Computed values

Formula & Symmetry & Case & Theory & Result \\
\hline
L10 NiFe & P4/mmm & - & DFT (LDA) & frequency of the lowest Γ-point optical mode (negative values denote imaginary frequencies) 214.8 cm⁻¹ \\
ordered Sn0.5Ge0.5Se & Pm & +2.4% [001]/[010] shear strain & DFT-PBEsol & calculated Eg 0.00 eV \\
Pb2HfTaO6 & P4/mmm & - & DFT-PBEsol & mean density of states in a window of roughly ±0.2 eV centred on EF 0.327 states/eV per atom \\
ordered Ga0.5Al0.5N & P3m1 & ordering with P3m1 symmetry, 12% of pairs unlike & SevenNet-0 (machine-learned potential) & E_form -0.98 eV/atom \\